With a collision-limit estimate on PBE0-D3(BJ), we obtain for the gas-phase reaction AlBr3(PMe3) → AlBr3 + PMe3 (remark: not checked against measurements) a log10 of an upper bound on the high-pressure rate constant in s⁻¹ (200 °C) of 0.2, a log10 of an upper bound on the high-pressure rate constant in s⁻¹ (300 °C) of 3.5 and a log10 of an upper bound on the high-pressure rate constant in s⁻¹ (400 °C) of 5.7.

Calculations on the aqueous conversion of [In(C4H5NO4)(H2O)3]⁺ (octahedral, singlet, ligand bound by 1 amine N and 2 carboxyl O) to [In(C4H5NO4)(H2O)4]⁺ (capped trigonal prismatic, singlet, ligand bound by 1 amine N and 2 carboxyl O) (balanced by liquid water; ligand, in any protonation state: L-aspartate) with ωB97M-V/SMD//B3LYP-D4 with no outer waters (remark: not checked against measurements) yield a standard Gibbs energy change at 25 °C of 12.3 kJ/mol.

Calculations on CH3CHCH adsorbed on Si-terminated CoSi2(111) with rev-vdW-DF2 yield a net Bader charge on the adsorbate of -0.84 e, a work function change on adsorption (one adsorbate per 1.12 nm²) of -0.53 eV and a highest harmonic wavenumber of the adsorbate of 3014 cm-1.

With RPBE//r²SCAN+rVV10, we obtain for the removal of one surface atom as AlH3(g) on Al(100) + 3.1 H/nm² (adsorbed on the bare surface) (1.27 nm² surface cell) (remark: not checked against measurements; an upper bound) a removal energy (at the easiest site found, with any ligands taken from the surface) of 1.25 eV.

Calculations on the reaction MoO2Cl2* → MoOCl2* + O* on Mo(111) with harmonic transition-state theory on rev-vdW-DF2 (remark: this method missed its lab check on barriers; it probably has a faster way to split) yield a log10 of the forward rate constant in s⁻¹ (200 °C) of 7.3, a log10 of the forward rate constant in s⁻¹ (300 °C) of 8.3, a log10 of the forward rate constant in s⁻¹ (400 °C) of 9.1, a log10 of the backward rate constant in s⁻¹ (300 °C, per site at unit coverages) of 6.4 and a log10 of the reaction probability per collision from the gas (300 °C) of 0.0.

With PBEsol on HSE06 geometries, we obtain for a nearest-neighbor N(O)–F(O) pair in monoclinic hafnium oxide (charge -1, spin 1/2, on the O site with 4 Hf at a mean 2.20 Å and the O site with 3 Hf at a mean 2.08 Å, about C1 symmetry, nucleus: Hf with 7 O at 2.05 to 2.23 Å, 3.38 Å from the atom with the most spin) (remark: hardly checked against measurements for such a metal; the orbital term is left out, and may be large; the isotropic part lacks core polarization) an isotropic ¹⁷⁷Hf hyperfine coupling a of 14.6 MHz and an axial ¹⁷⁷Hf hyperfine coupling b (A∥ = a + 2b) of -1.18 MHz.

Calculations on the reaction C-H* + RuO4 → C-(RuO4·H)* at a full inhibitor layer of acetic acid (bound by AcOH + OH* → C2H3O2* + H2O; 0.7 per nm²) on methyl-functionalized amorphous SiO2 (model of SiOCH) with 2.8 Si-CH3/nm² and 1.4 OH/nm² (10 Pa gas pressure, 1.45 nm² cell) with transition-state theory on HSE06-D3(BJ)//r²SCAN+rVV10 (remark: not checked against measurements; one patch of a glass that a learned potential made; the slab may have a lower form; with estimated vibrations) yield a Arrhenius activation energy of the reaction from the adsorbed state (250 °C) of 1.16 eV, a log10 of the rate constant of the reaction from the adsorbed state in s⁻¹ (250 °C) of 0.6, a log10 of the reverse rate constant in s⁻¹ (250 °C) of -8.0 and a log10 of the forward rate per site in s⁻¹, ignoring the reverse reaction (250 °C) of -5.1.

With LAK on r²SCAN geometries, we obtain for an In atom (bonded to 6 O at 2.11 to 2.39 Å) in amorphous In-Ga-Zn oxide (In:Ga:Zn = 2:1:1) (defect-free, quenched sample 4) (remark: such values missed their lab check, which had only other elements; a learned potential made the glass; the sign means little, as η is near 1) a quadrupole coupling C_Q of ¹¹⁵In of -161 MHz.

Calculations on the gas-phase reaction Si(OCH3)3(CH2CH2CH3) + SiH3NHSiH3 → Si(OCH3)2(N(SiH3)2)(CH2CH2CH3) + CH3OH (second reactant: a molecular model of an imide bridge; surface modeled: silicon nitride) with r²SCAN-D4//ωB97X-D3(BJ) (remark: not checked against measurements) yield a reaction enthalpy at 298 K of 24.7 kJ/mol.

Calculations on the gas-phase dissociation Mo(NtBu)Br⁻ → Mo(NtBu)⁻ + Br with ωB97M-V//ωB97X-D3(BJ) (remark: not checked against measurements) yield a dissociation energy at 0 K of 4.93 eV.

Calculations on near-interfacial V_O in an amorphous Al2O3/InGaZnO4 bilayer, both layers amorphous (5.1 angstroms inside the Al2O3 (amorphous) from interface 1) with DFT (r2SCAN) (remark: one site in one model; shallow levels aren't counted; a nearby site is lower; a lower state of another sort isn't counted; a lower structure may be missing) yield a stable charge across the gap of amorphous InGaZnO4 of 2 e.

Calculations on the band of the rock of SiH2 bonded to Cl and Ge (one mode per cell) at the reacting site after the step SiH2Cl2(g) → SiH2Cl* + Cl* (at two bonded surface atoms (bare Ge and bare Ge)) on otherwise H-saturated Si(110) surface (cell area 1.3 nm²) with r²SCAN+rVV10 (remark: not checked against measurements; this method's intensities are noisy on Si and Ge, and weak ones by twofold or more; the product may have lower forms) yield an infrared intensity (per cell, field normal to the surface) of 0.2 km/mol.

Calculations on a Ga atom (bonded to 4 O; 3.99 Å from the defect) at an O vacancy (charge +2; the missing O was bonded to 4 Zn; nearest metals Zn at 2.0 Å, Zn at 2.1 Å, Zn at 2.2 Å, Zn at 2.8 Å and Zn at 3.3 Å) in a-In–Ga–Zn–O with cation ratio In:Ga:Zn = 1:1:4 with HSE06 on r²SCAN geometries (remark: such values missed their lab check; a learned potential made the glass) yield a quadrupole coupling C_Q of ⁷¹Ga of 7.1 MHz.

Calculations on gaseous SnMe3(OSiH3) (name: trimethyl(siloxo)tin) with PBE0-D3(BJ)//ωB97X-D3(BJ) (remark: not checked against measurements) yield a vertical ionization energy of 9.36 eV and an adiabatic ionization energy of 8.79 eV.

Calculations on Al at the symmetric tilt GB in hcp Ru with boundary plane (11-21) and tilt axis [1-100] (replacing Ru, 2.39 solute atoms per nm²) with PBEsol + Landauer transport (remark: the same calculation in r2SCAN missed its lab check on pure metals' clean boundaries; may not be converged) yield a specific resistance added to the clean boundary's of 0.139 fΩ m², a specific resistance of 0.536 fΩ m², a mean electron reflection probability of 45.6 % and a Landauer conductance per area of 0.8495 ×10¹⁵ S/m².

Calculations on an I atom (bonded to Hf, and to W of the surface; one of 2 alike) of intact adsorbed HfI4 on bare (110)-oriented tungsten surface (adsorbed at an areal density of 0.88/nm²) with r²SCAN ΔSCF on r²SCAN+rVV10 geometries (remark: its lab check passed, but had no case like this; partly dissociated, with a bond stretched by over 18%) yield a core-level I 3d5/2 binding energy (from the Fermi level, calibrated to one measured line) of 619.96 eV.

With ωB97M(2)//PBE0-D3(BJ), we obtain for the gas-phase reaction RuCp(dmpd) + H2 → RuCpH + Hdmpd (dmpd: 2,4-dimethylpentadienyl) (remark: not checked against measurements; the saddle lies below the separated products; oxidative addition wasn't searched) an activation enthalpy at 298 K (one step, from separated reactants) of 198.7 kJ/mol.

With LAK ΔSCF on r²SCAN geometries, we obtain for a Ga atom (neighbours O at 1.83, 1.83 and 1.88 Å; H at 1.55 Å; nearest metal Zn at 2.90 Å; 1.55 Å from the defect) at an O vacancy holding one H (charge -1; as H on metal; the missing O was bonded to 1 In, 1 Ga and 2 Zn; nearest metals Ga at 2.0 Å, In at 2.1 Å, Zn at 2.3 Å, Zn at 2.4 Å and In at 3.6 Å) in InGaZnO4 in the amorphous phase (remark: not checked against measurements; a learned potential made the glass; it may ionize in a larger cell; metals trap two of the electrons, and in HSE06 such forms are almost never as stable as charge +1; without the cell's charged background, about 0.2 eV higher per unit of positive charge) a core-level Ga 2p binding-energy shift (relative to its element's mean in the defect-free film) of -0.14 eV.

Calculations on substitutional Si_(1−x)N_x (Fd-3m, x = 3.12%, [N] = 1.5×10²¹ cm⁻³) (without spin-orbit coupling, r2SCAN cell size and shape kept as before doping, periodically spaced neutral dopants, local point group 3m) with DFT (r2SCAN) (remark: not checked against measurements; another form is close in energy, and other methods may prefer it) yield a magnetic moment per dopant of 1 μB, a magnetic moment on N of 0.06 μB and a magnetic moment on N's neighbors of 0.23 μB.

With rev-vdW-DF2, we obtain for CH adsorbate on Ru/Si-terminated RuSi(110) in the CsCl structure a shortest bond from adsorbate C to surface Si of 1.82 Å, a shortest bond from adsorbate C to surface Ru of 2.08 Å and a C-H bond length within the adsorbate of 1.10 Å.

With scalar-relativistic r²SCAN, we obtain for the H + Ru system (two neutral atoms in free space) (lab energies for H on stationary Ru, classical scattering off the repulsive wall of the lowest electronic state found) (remark: not checked against measurements) a nuclear stopping cross section (at 101 eV) of 2.07 eV Å², a nuclear stopping cross section (at 303 eV) of 3.04 eV Å², a nuclear stopping cross section (at 1010 eV) of 3.54 eV Å² and a nuclear stopping cross section (at 3030 eV) of 3.36 eV Å².

Calculations on the reaction C4H9S* + H2O → BuSH + OH* at a full inhibitor layer of butanethiol (bound by BuSH + OH* → C4H9S* + H2O; 3.1 per nm²) on amorphous Ta2O5 with 4.7 OH per nm² (1.27 nm² cell, gas at 10 Pa) with transition-state theory on HSE06-D3(BJ)//r²SCAN+rVV10 (remark: r2SCAN+rVV10 missed its lab check on layers' densities and losses; one patch of a glass that a learned potential made; the slab has a lower form) yield a Arrhenius activation energy of the reaction from the adsorbed state (250 °C) of 0.57 eV, a log10 of the rate constant of the reaction from the adsorbed state in s⁻¹ (250 °C) of 7.5, a log10 of the reverse rate constant in s⁻¹ (250 °C) of 8.5, a Arrhenius activation energy of desorption of the gaseous product (250 °C) of 0.72 eV, a log10 of the rate constant of desorption of the gaseous product in s⁻¹ (250 °C) of 11.3 and a log10 of the reaction probability per collision (250 °C) of -2.5.

With HSE06 on r²SCAN geometries, we obtain for an O atom (bonded to 1 In, 1 Ga and 1 Zn at 1.81 to 2.14 Å) in a-In–Ga–Zn–O with cation ratio In:Ga:Zn = 4:2:3 (sample 4, generated by quenching, no defect introduced) (remark: such values missed their lab check; a learned potential made the glass) a quadrupole coupling C_Q of ¹⁷O of 4.64 MHz.

With DFT (r2SCAN), we obtain for an interstitial O2 molecule in amorphous In-Ga-Zn oxide (In:Ga:Zn = 2:1:3) (at a site beside a void where it rests at charge 0 as a triplet O2 molecule, with O bonded to Zn at 2.15 Å, and O bonded to no metal) (remark: a learned potential made the glass; not checked against measurements, and a related check on crystals missed; one site in one model; in a larger cell the conduction band may take its electrons) an effective correlation energy U of 0.43 eV.

Calculations on Cu(Mg) in normal spinel magnesium aluminate with DD-RSH-CAM (remark: less sure for a partly filled d or f shell; the host's gap may be too wide; this method missed its lab check) yield a transition level above valence band (+1/0) of 1.62 eV, a transition level below conduction band (+1/0) of 7.62 eV, a transition level above valence band (0/-1) of 6.61 eV and a transition level below conduction band (0/-1) of 2.63 eV.

Calculations on CH adsorbed on Ir(111) already carrying 5.8 I adatoms per square nanometre (surface cell area 1.03 nm²) with optB88-vdW//rev-vdW-DF2 (remark: the same calculation in rev-vdW-DF2 missed its lab check on clean surfaces) yield a formation energy (against CH4(g) and H2(g)) of 0.94 eV and a change in adsorption energy from the clean surface (positive if weaker) of 0.45 eV.

Calculations on a Zn atom (bonded to 4 O; to 5 O without the defect; 2.54 Å from the defect) at an O vacancy holding one H (charge +1; as H on metal; the missing O was bonded to 2 In, 1 Ga and 1 Zn; nearest metals In at 2.0 Å, In at 2.2 Å, Zn at 2.5 Å, Ga at 2.8 Å and Zn at 3.6 Å) in a-In–Ga–Zn–O with cation ratio In:Ga:Zn = 5:1:3 with LAK on r²SCAN geometries (remark: such values missed their lab check; a learned potential made the glass; the structure isn't a minimum in HSE06) yield a quadrupole coupling C_Q of ⁶⁷Zn of -20.5 MHz.

With r²SCAN-D4/SMD//B3LYP-D4 with no outer waters and a literature proton hydration energy, we obtain for [MoO2(O2)(H2O)2] = [MoO2(O2)(OH)]⁻ + H2O + H⁺ in water (ligand, in any protonation state: peroxide) (remark: the same calculation in ωB97M-V/SMD missed its lab check; the method's mean absolute error on like measurements is 4.0 log units) a pKa at 25 °C of -3.8.

With r²SCAN on r²SCAN+rVV10 geometries, we obtain for a Br atom (bonded to 2 Ru and Al of the surface) of reacted HBr (split into Br (on Al and Ru) and H (on Ru)) on pristine RuAl (110) facet (adsorbed at an areal density of 1.00/nm²) (remark: other products may be lower) a Bader charge of Br (ground state) of -0.48 e, a Bader charge of Br (with the core hole, counting its charge) of -0.03 e and an adsorbate's gain of Bader electrons with the core hole (which overstates the charge transfer) of 0.55.

With rev-vdW-DF2, we obtain for CH3N(C)CH2CNC* → CH3N(C)CH2C* + CN* on Ni(111) (remark: not checked against measurements) a reaction energy (each species adsorbed separately) of -0.39 eV.

With r²SCAN+rVV10, we obtain for wurtzite GaN with B on 4.17% of the cation sites ((0001) film at -3% biaxial strain, one quasi-random Ga46B2N48 cell, single domain) a clamped-ion piezoelectric constant e33 of -0.96 C/m², an internal-strain part of the piezoelectric constant e33 of 1.35 C/m² and a clamped-ion elastic constant C33 of 537 GPa.

With RPBE//rev-vdW-DF2, we obtain for CH3I adsorbed on Si-terminated TiSi2(111) (Strukturbericht C54) (remark: the same calculation in rev-vdW-DF2 missed its lab check) an adsorption energy (negative if bound) of 0.08 eV and a formation energy (against CH4(g), HI(g) and H2(g)) of 0.82 eV.